DFT results

LAK with a full core hole on r2SCAN geometries gives the mean spectrum of 8 random O atoms in amorphous In-Zn-O with In:Zn = 5:1 (pristine, quenched model 1, 1 eV broadening, energies calibrated against the measured ZnO peak) (remark: not checked against measurements; a learned potential made the glass) a X-ray absorption cross-section σ at O K-edge peak 1 of 2 of 0.99 Mb and an O K-edge absorption cross section at the 2nd of 2 peaks of 0.70 Mb. RPBE on r2SCAN geometries predicts that Re_Al in Ru2Al3 (space group #139) (most stable of the symmetry-inequivalent sites) (remark: not checked against measurements) has a defect formation energy of dissolved Re, chemical potentials fixed by bulk Re and bulk Al of 1.73 eV. PBEsol on r2SCAN geometries predicts that substitutional Ge on the Nb site in amorphous NbN (averaged over sites) (remark: not checked against measurements; a learned potential made the glass; some hops differ from the host atom's; other atoms move most in some hops; some hops don't start from their lowest state; sites were chosen for an easy hop of the host's atom) has a vacancy-mechanism activation energy referenced to Nb self-diffusion, ΔEm − Eb with Eb positive for attraction of -0.77 eV. HSE06 on r2SCAN geometries predicts that GaAs (F-43m) with Hg on 6.25% of the Ga sites (1.4×10²¹ cm⁻³) (periodic array of neutral dopants, at the undoped r2SCAN lattice, no spin-orbit coupling) (remark: this method missed its lab check) has a calculated host band gap change from the same number of free holes alone (jellium countercharge, no dopant atoms) of -0.024 eV, an absorption-edge blueshift for the pristine host with as many holes and a uniform compensating background of 0.633 eV, an optical effective mass m*_opt of the dopant-free host with as many holes and a uniform neutralizing background of 0.429 m₀ and a ħω_p (unscreened, undoped host with jellium background, equal hole density) of 2.10 eV. PBEsol on r2SCAN geometries gives a primary knock-on oxygen atom in InGaZnO4 (layered, Ga/Zn-ordered structure, axes b < a < c, bonded to 3 In and 1 Zn, 182-atom cell at 0 K, kicked about 3° off [010], 43° from pointing at a bonded neighbour, on a line that passes 0.2 Å from the O atom 3.3 Å ahead, one trajectory after a recoil of 14.3 eV) (remark: not checked against measurements; may be off, as a trajectory didn't conserve energy well; may depend on the k-points and the cell's size) a trajectory maximum of E_pot − E_pot(perfect crystal) of 9.84 eV. r2SCAN on HSE06 geometries gives a Zn_Al-Zn_Al pair in alpha-Al2O3 (charge 0, spin 1, about Ci symmetry, nucleus: O with 3 Al at 1.85 to 1.93 Å and 1 Zn at 2.10 Å, 2.51 Å from the atom with the most spin, mean of 2 alike) (remark: HSE06, which gave the structure, may spread the hole too far) an e²qQ/h for ¹⁷O of 2.39 MHz and a ∫(ρ↑ − ρ↓) dV over the atom's Voronoi cell of 0.089 electrons. rev-vdW-DF2 predicts that H-adatom-decorated Mn_Mo in isolated 1L 2H-MoSe2 (remark: the same atoms are lower as another defect; not checked against measurements) has a formation energy when neutral (from α-Mn, H2 gas and bcc Mo) of 2.48 eV. harmonic transition-state theory on RPBE//rev-vdW-DF2 predicts that the reaction Ta(N(CH3)2)5(NH3)* → Ta(N(CH3)2)5* + NH3* on N-terminated ε-TaN(10-11) has a decadic logarithm of the forward rate coefficient in s⁻¹ at 200 °C of -4.3, a decadic logarithm of the forward rate coefficient in s⁻¹ at 300 °C of -1.6 and a decadic logarithm of the forward rate coefficient in s⁻¹ at 400 °C of 0.2.